We ran DFT (r2SCAN) on an In atom (neighbours O at 2.04, 2.07, 2.11, 2.15 and 2.20 Å; nearest metal Ga at 3.19 Å; 4.93 Å from the defect) at an O vacancy holding one H (charge 0; as H on metal; the missing O was bonded to 2 Ga and 1 Zn; nearest metals Zn at 1.8 Å, Ga at 1.9 Å, Ga at 1.9 Å, Zn at 3.2 Å and In at 3.3 Å) in amorphous InGaZnO$_{4}$ (remark: a learned potential made the glass; it may ionize in a larger cell; this form is never the stable one in HSE06) and found that its s-orbital spin population in the atom's PAW sphere is 0.003 electrons, its p spin population ρ$_{p}$ inside the atom's PAW sphere is 0.002 electrons and its d-projected spin population within the atomic PAW sphere is 0.001 electrons. When a Ga atom (neighbours O at 1.84, 1.85, 1.87 and 1.89 Å; nearest metal Ga at 3.02 Å; 4.6 Å from the defect) at an O vacancy (charge +1; the missing O was bonded to 1 Ga and 2 Zn; nearest metals Ga at 1.6 Å, Zn at 1.9 Å, Zn at 1.9 Å, Zn at 3.4 Å and Zn at 3.5 Å) in amorphous Ga-Zn oxide (Ga:Zn = 1:1) is calculated with LAK on r2SCAN geometries (remark: a learned potential made the glass; this form is never the stable one in HSE06), the s-orbital spin population in the atom's PAW sphere is 0.004 electrons, the p spin population ρ$_{p}$ inside the atom's PAW sphere is 0.003 electrons and the d-projected spin population within the atomic PAW sphere is 0.001 electrons. When an O atom (neighbours Ga at 1.87 Å (which has 4 O), In at 2.19 Å (5 O), In at 2.26 Å (4 O), In at 2.65 Å (6 O); 3.09 Å from the defect) at an O vacancy (charge +1; the missing O was bonded to 2 In and 1 Ga; nearest metals Ga at 1.7 Å, In at 1.9 Å, In at 2.7 Å, Ga at 3.1 Å and Ga at 3.3 Å) in amorphous oxide of In and Ga in the atomic ratio 1:1 is calculated with DFT (r2SCAN) (remark: a learned potential made the glass; this form is never the stable one in HSE06), the s-orbital spin population in the atom's PAW sphere is 0.007 electrons and the p spin population ρ$_{p}$ inside the atom's PAW sphere is 0.090 electrons.